DFT results

When NbGe$_{7}$C$_{8}$ (#156) is calculated with r2SCAN, the optical reflectance for 589 nm light is 27.34 %, the index of refraction at 589 nm is 3.179, the k at 589 nm is 0.189, the index of refraction at 193 nm is 3.631 and the k at 193 nm is 2.341. We ran B1WC on CuCdHgGaSe$_{4}$ (#82) and found that its calculated direct band gap is 0.741 eV. When Cu2VGaO4 (P-6m2) (on the lattice of Cu2AlGaO4) is calculated with PBEsol, the N(E) within ~0.4 eV of E$_{F}$ is 0.305 states/eV per atom, the spin polarization near E$_{F}$ is 70.18 % and the largest atomic spin magnetic moment is 1.495 μ_B. We ran LDA on Co$_{2}$NiGe (#123) (remark: doubtful: it relaxed to a cell whose proportions differ from the given one's by over 8%) and found that its N(E) within ~0.2 eV of E$_{F}$ is 1.342 states/eV per atom, its average Fermi velocity is 1.865 10⁵ m/s and its largest atomic spin magnetic moment is 0.001 μ_B.